- HgRh2S4 (space group Fd-3m), (100) surface: DFT-r2SCAN surface energy 0.8 J/m2
- (013)-oriented HfCuSi surface (space group #62): DFT-r2SCAN surface energy 2.1 J/m2
- Bi4Cu3V2O14 (space group P-1), (1-11) surface: r²SCAN+U surface energy 0.7 J/m2
- hR24-WB3 (space group R-3m), (11-23) surface: r²SCAN+rVV10 surface energy 3.3 J/m2
- (122)-oriented ordered CdTe0.75Se0.25 surface (space group #25): r²SCAN+rVV10 surface energy 0.4 J/m2
- (11-23)-oriented ZnAl4As4Se surface (space group #160): DFT-r2SCAN (remark: may be polar) surface energy 0.9 J/m2
- (100)-oriented Cu2MgSiSe2S2 surface (space group #5): DFT-r2SCAN (remark: may be polar) surface energy 1.0 J/m2
- In2BiSe (space group P-3m1), (11-20) surface: r²SCAN+rVV10 surface energy 0.4 J/m2
- (110)-oriented PrNiGe2 surface (space group #63), treated as non-magnetic: DFT-r2SCAN surface energy 1.2 J/m2
- (010)-oriented KBa3Ga5Se10Cl2 surface (space group #1): r²SCAN+rVV10 surface energy 0.5 J/m2
- (110)-oriented Ni7PtSi8 surface (space group #2), treated as non-magnetic: r²SCAN+rVV10 surface energy 2.1 J/m2
- Sb8Te9 (space group R-3m), (0001) surface: DFT-r2SCAN surface energy 0.0 J/m2
- (111)-oriented In28Ga3AsO48 surface (space group #2): DFT-r2SCAN surface energy 1.0 J/m2
- Y2HgTl (space group Fm-3m), (110) surface: DFT-r2SCAN surface energy 0.9 J/m2
- ScReAl (space group Imma), (011) surface: DFT-r2SCAN surface energy 1.9 J/m2
- Zn3AlAsS3 (space group R3m), (11-20) surface: DFT-r2SCAN surface energy 0.6 J/m2